Within PBEsol, tin incorporated on the gallium sublattice (SnGa) in chalcopyrite In0.5Ga0.5P in I-42d (1 in every 8 substituted) is found to have an a of 5.726 Å, a c of 11.26 Å, an average of the 4 shortest interatomic distances from the doping site of 2.540 Å and an atomic volume change ΔΩ/Ω0 of 2.262 %.

The (010) surface of CsI3 in Pnma (10.2 Å film) was studied in optB88-vdW, where its electron affinity (EA) equals 4.34 eV.

Within LDA, a neutral missing germanium atom (VGe) in ordered Si0.875Ge0.125 in P-43m (Ge-rich limit, 32-atom supercell) (remark: doubtful: it includes the strain energy of another functional's geometry) is found to have a formation energy of 3.86 eV.

The (100) surface of IrCoNiSi6 in I4mm (5.8 Å film) was studied in revPBE, where its calculated VBM–CBM gap equals 0.00 eV.